First-principles data

tetragonal In2SnS in I-42d, (110) surface, t_film = 8.8 Å / DFT-PBEsol / surface energy 0.39 J/m2
trigonal Li3TbBi2 in P-3m1 / DFT-PBEsol / density of states within about 0.2 eV of the Fermi level 1.280 states/eV per atom / spin polarisation near the Fermi level -93.78 % / largest spin moment on one atom 5.797 μB
monoclinic NaFeGe2O6 in C2/c, neutral oxygen-site vacancy (V_O) (2-fold site), 40-atom simulation cell / DFT-HSE06 (remark: not the ground state) / calculated widest gap near the Fermi level 2.303 eV / calculated gap between filled and empty levels 2.303 eV / net spin moment of the cell 20 μB / largest spin moment on one atom 4.167 μB
tetragonal Na2H4InO4Cl in P4/nmm / PBE0 / calculated band gap 5.91 eV
monoclinic GeSiC in Cm, neutral silicon-site vacancy (V_Si) (next to 1 C), 36-atom cell, chemical potentials of the pure elements / MACE-MPA-0 (machine-learned potential) (remark: doubtful: it relaxed to a cell whose proportions differ from the given one's by over 8%) / formation energy 0.71 eV
Ti2S3 in P-31c, neutral S vacancy, 40-atom cell / DFT-PBEsol / mean outward shift of the defect site's first shell of neighbours 0.217 Å / largest shift of a host atom 0.271 Å
Sc2AsSb in P4/mmm / r2SCAN+rVV10 / density of states within about 0.4 eV of the Fermi level 0.134 states/eV per atom
orthorhombic HfTa2SiGe in Pmc2_1 / DFT-HSE06 / calculated band gap 0.00 eV
VWO5 in C2/c / PET-OMat-S (machine-learned potential) / volume 15.5 Å³/atom
orthorhombic Zr8Au4Zn3Hg in Immm / DFT-PBEsol / mean distance from Hg to its 12 nearest neighbours 3.008 Å
rhombohedral SrNiSi2 in R3m, neutral strontium-site vacancy (V_Sr), 32-atom simulation cell / BEEF-vdW / density of states within about 0.4 eV of the Fermi level 0.301 states/eV per atom
monoclinic Ta2Nb2Ru5Co in Cm / DFT-HSE06 (remark: doubtful: it includes the strain energy of another functional's geometry) / formation energy -0.36 eV/atom